When Ca,Mo-codoped polar orthorhombic HfO₂ (Pca2₁) with 3.12% Ca and 3.12% Mo on the cation sites (cell relaxed to zero stress, single Hf₃₀CaMoO₆₄ SQS, all units switched together via the tetragonal structure) is calculated with r²SCAN (remark: the same calculation in r2SCAN+rVV10 missed its lab check; real films switch at far lower fields), the intrinsic coercive field from the path's steepest slope (forward) is 15.1 MV/cm and the intrinsic coercive field from the path's steepest slope (backward) is 12.5 MV/cm. When the reaction HCOOH* → CHOH* + O* on Ru(0001) precovered with 5.9 Cl per nm² (1.02 nm² cell) is calculated with RPBE//rev-vdW-DF2, the activation barrier from the adsorbed reactant is 1.39 eV and the energy of the transition state less that on the clean surface, both relative to the gas is 0.62 eV. When a Ga dangling bond with N_3 back-bonding and an added F, near the Si₃N₄/GaN interface on the polar faces (0.6 Å deep in GaN, interface 1, Ga-face (0001) GaN/Si₃N₄) is calculated with HSE (remark: one site in one model; the defect moves or rebonds away from this site; the site was built around H, so may be tight; a lower structure may be missing; the passivant also bonds to other atoms; not checked against measurements), the binding energy (positive if bound) relative to interstitial F 4.9 Å into the GaN (Fermi level at the CBM of GaN) is 3.26 eV. When the ligand transfer F* + HBr → Br* + HF, which hands Br to a top Si atom (originally bonded to 3 O and 1 F) on amorphous SiO2 with 4.1 F per nm² (1.45 nm² cell) is calculated with ωB97M-V//r²SCAN+rVV10 (remark: not checked against measurements; one patch of a glass that a learned potential made; the surface is metastable, as it has a lower form), the adsorption energy before reaction (negative if bound) is -0.35 eV, the reaction energy (from the separated reactants to the separated products) is 0.62 eV, the reaction energy (from the separated reactants to the adsorbed products, before desorption) is 0.45 eV and the desorption energy of the gaseous product is 0.17 eV. When a Cl atom (in Cl5Si2; bonded to Si; Cl-Si 2.07 Å; one of 4 alike) of reacted Si2Cl6 (split into Cl5Si2 (on Ge) and Cl (on Ge)) on adsorbate-free Ge(100) with buckled Ge-Ge dimers in a p(2×2) arrangement (adsorbate coverage of 0.78 per nm²) is calculated with r²SCAN on r²SCAN+rVV10 geometries (remark: other products may be lower), the Bader charge of Cl (ground state) is -0.76 e, the Bader charge of Cl (with the core hole, counting its charge) is -0.04 e, the adsorbate's gain of Bader electrons with the core hole (which overstates the charge transfer) is 0.31 and the range of the initial-state Cl 2p3/2 shifts over the like atoms (highest less lowest) is 0.15 eV. We ran r²SCAN-D4/SMD//B3LYP-D4 on the aqueous cleavage of the Si-Ge bond of Si(GeH3)2(OH)-GeH3 (a cluster model of SiGe) by NH2O⁻ (3 further explicit waters, etchant at 1 mol/L, associative path) (remark: this method missed its lab check; the vibrations don't confirm a saddle) and found that its Gibbs energy of the second transition state relative to the separated reactants (Si-Ge breaks, 25 °C) is 3.6 kJ/mol. When a single Zn adatom on monolayer WS2 (unreacted with the surface) is calculated with GGA-PBEsol (remark: the same calculation in r2SCAN+rVV10 missed its lab check), the binding energy against the free atom (positive if bound) is 0.12 eV. When the In_Si–In_Si pair in c-elemental silicon (global-minimum configuration found for each charge state) is calculated with HSE, the change in formation energy at a hydrostatic volume change of -1.5% (charge 0) is 213 meV, the change in formation energy at a hydrostatic volume change of +1.5% (charge 0) is -210 meV, the change in formation energy at -2% biaxial strain in the (001) plane in the most favourable orientation (charge 0) is 290 meV, the change in formation energy at +2% biaxial strain in the (001) plane in the most favourable orientation (charge 0) is -399 meV, the change in formation energy at -1% strain under uniaxial stress along [110] in the most favourable orientation (charge 0) is 14 meV and the change in formation energy at +1% strain under uniaxial stress along [110] in the most favourable orientation (charge 0) is -137 meV.